Computed values

* cubic Al1 Be1 Co2 in Fm-3m, no. 225, (110) surface plane: learned potential, on a structure that it relaxed and DFT didn't adsorption energy of COOH predicted by a machine-learned interatomic potential on its own optimized structure, with no DFT optimization -1.49 eV, adsorption energy of HCOO predicted by a machine-learned interatomic potential on its own optimized structure, with no DFT optimization -1.65 eV, MLIP adsorption energy difference (COOH minus HCOO) on an MLIP-relaxed structure without DFT relaxation 0.16 eV